Computed values

compound	space group	functional	G-modulus [GPa]	modulus of elasticity in tension [GPa]
MnP4O11	Cmme	r2SCAN+U+rVV10	15	39
Na3LiSn2O6	C2/m	r2SCAN meta-GGA	64	158
Y2Ge3O9	P63/m	r2SCAN meta-GGA	11	33
Nb2S	Cmcm, No. 63	r2SCAN+D4	96	246
Mo5Si3C	P6_3/mcm, No. 193	r2SCAN meta-GGA	129	331
ZnTi2O4F2	C2	r2SCAN meta-GGA	50	132
Li3Ti3Nb5Co8Si8	Amm2	r2SCAN meta-GGA	116	289
ordered Cd0.5Zn0.5SnN2	I-4, No. 82	r2SCAN+rVV10	57	151
RbSc4B6O2	R-3m, No. 166	r2SCAN+rVV10	130	307
ScZr2N3	Immm, No. 71	r2SCAN meta-GGA	173	421
Sr2Sb2O7	Fd-3m	r2SCAN+rVV10	94	234
Ag3TaSe4	P-43m, No. 215	r2SCAN+rVV10	9	25